Crystal & Space group & Functional & Worst-axis ρ0λ [×10⁻¹⁶ Ω m²] \\
\hline
HfTiPt2 & Amm2 & r2SCAN meta-GGA & 28.3 \\
ScCoPt2 & #123 & r2SCAN meta-GGA & 18.3 \\
La2Pt4Ga3Sb & #115 & r2SCAN meta-GGA & 74.1 \\
TiV3W2 & #164 & r2SCAN meta-GGA & 28.4 \\
PrRuSi2 & #11 & r2SCAN meta-GGA & 28.9 \\
Ba5Al5Bi & #187 & r2SCAN meta-GGA & 181 \\
AuZnGa2 & #11 & r2SCAN meta-GGA & 15.9 \\
BaNiAl4 & #51 & r2SCAN meta-GGA & 28.9 \\